Simulation summary

## H-terminated Si(111) (one H per surface Si atom), band of the antisymmetric deformation of CH3 bonded to C (mixed with the scissor of CH2 bonded to C and N; 7 modes per cell) at the reacting site after the step Si-H* + Hf(NEtMe)4 → Si-Hf(NEtMe)3* + HNEtMe, supercell cross-section 1.2 nm²
r2SCAN+rVV10 results
remark: the product may have lower forms
harmonic vibrational frequency of the band's lowest mode: 1466 1/cm
ω_harm (highest mode of the band): 1490 1/cm